First-principles data

Within PBEsol, MgZn3S4 (P-43m) (on the lattice of Zn3CdS4) (remark: without LO-TO splitting) is found to have a highest optical phonon frequency at Γ of 348 cm^-1.